Computed values

Calculations on TlCdFCl2 (space group P21/m, #11) with HSE06 (remark: doubtful) yield a hole mass (harmonic mean over directions) of 2.548 m_e.

Calculations on HgIn2PbCl4 (space group C2/m) with r2SCAN yield a hole mass (harmonic mean over directions) of 0.658 m_e.

Calculations on KNa2P (space group Pmmn, #59) with PBEsol (remark: doubtful: the gap is so narrow that the bands may be inverted) yield a hole mass (harmonic mean over directions) of 0.224 m_e.

With PBEsol, we obtain for InGaS2 (space group Pmn21) a hole mass (harmonic mean over directions) of 0.450 m_e, a shear modulus (Hill average) of 25.23 GPa, a Young's modulus (Hill average) of 61.15 GPa, a highest zone-centre vibration of the computed cell of 356.7 cm⁻¹, an energy of mixing from InS and GaS in the Pnnm structure of 8.996 meV/atom and a Poisson's ratio (Hill average) of 0.212.

Calculations on InGaS2Se (space group Cm) with vdW-DF-C09 yield a hole mass (harmonic mean over directions) of 0.906 m_e.

With PBEsol, we obtain for Sr3CaZn2N3Cl3 (space group Cm, #8) (remark: doubtful) a hole mass (harmonic mean over directions) of 1.054 m_e.

Calculations on RbKS (space group F-43m) with LDA (remark: doubtful) yield a hole mass (harmonic mean over directions) of 3.040 m_e.

With PBEsol, we obtain for Sr5Sb2OTe (space group P4/mmm) a hole mass (harmonic mean over directions) of 0.213 m_e, a shear modulus (Hill average) of 25.47 GPa, a Young's modulus (Hill average) of 63.36 GPa, an elastic constant C11 of 85.34 GPa and an elastic constant C12 of 21.65 GPa.